First-principles data

## Si3N4/GaN (polar faces), Ga atom (bonded to 3 N at 1.92 to 1.98 Å; 1.8 Å from the defect's centre; 0.8 Å into the GaN from the interface at the Ga face (0001) of GaN) at an N vacancy (charge 0; spin moment 1 μB; 1.4 Å into the GaN from the interface at the Ga face (0001) of GaN) in a stack
PBEsol ΔSCF on HSE06 geometries results
remark: atoms' shifts narrowly missed their lab check; one small model of the interface; includes a move of the unpaired electrons, which photoemission may not show
Ga 2p final-state shift vs. the average peak position in the interior of the pristine GaN: -0.45 eV